{"formula": "tungsten(IV) selenide", "sg": "P63mc", "case": "p-type conduction", "xc": "HSE06 with spin–orbit coupling", "maximum PF/τ at 300 K [×10¹⁰ W/(m K² s)]": 11, "maximum PF/τ at 600 K [×10¹⁰ W/(m K² s)]": 25, "maximum PF/τ at 900 K [×10¹⁰ W/(m K² s)]": 38}
{"formula": "CuInS2", "sg": "R3m", "case": "holes", "xc": "HSE06 with spin–orbit coupling", "maximum PF/τ at 300 K [×10¹⁰ W/(m K² s)]": 10, "maximum PF/τ at 600 K [×10¹⁰ W/(m K² s)]": 27, "maximum PF/τ at 900 K [×10¹⁰ W/(m K² s)]": 43}